{"compound": "H-passivated Si(100)-2×1 with each dimer atom bonded to one H", "system": "Si3H8 adsorbed, 1.18 nm² cell", "method": "r2SCAN+rVV10", "minimum Si(molecule)–H(surface) distance [Å]": 2.76}
{"compound": "Si0.5Ge0.5(100)-(2×1), with one H on each dimer atom", "system": "Si2H6 adsorbed, 1.22 nm² cell", "method": "r2SCAN+rVV10", "remark": "one random arrangement of the alloy", "minimum Si(molecule)–H(surface) distance [Å]": 2.80}